{"compound": "HfSiO4", "space_group": "I41/amd", "system": "temperature: 300, grain: 20, mass of: Hf, mass: 91.2", "method": "Boltzmann equation in r2SCAN, with Hf's mass set to 91.2", "average lattice thermal conductivity at room temperature for a grain size of 20 nm (BTE, r2SCAN, atomic mass of one element modified) [W/(m K)]": 7.67}
{"compound": "tetragonal Co3B2", "space_group": "P4/mbm, #127", "method": "DFT (r2SCAN)", "magnetic moment [μB per atom]": 0.81}
{"compound": "Zn2SnS4", "space_group": "I-42m", "method": "r2SCANh", "formation enthalpy [eV atom⁻¹]": -0.76}
{"compound": "rock-salt YSe", "space_group": "Fm-3m", "method": "r2SCAN with the coupling to phonons", "electronic heat capacity coefficient calculated with r2SCAN, after any correction for spin-orbit interaction [mJ/(mol K²)]": 4.60}